| Compound | Symmetry | System | Method | Remark | Hf-177 isotropic HFCC [MHz] | ¹⁷⁷Hf anisotropic hyperfine parameter b (A∥ = a + 2b) [MHz] |
|---|---|---|---|---|---|---|
| monoclinic hafnium(IV) oxide | P21/c, #14 | C-for-O substitution complexed with a Ba-for-Hf substitution (CO–BaHf), charge +1, spin 1/2, on the O site with 3 Hf at a mean 2.08 Å, about C1 symmetry, nucleus: Hf with 7 O at 2.01 to 2.25 Å, 3.15 Å from the atom with the most spin | HSE06 | this charge is never the stable one; the isotropic part lacks core polarization | 33.3 | 2.17 |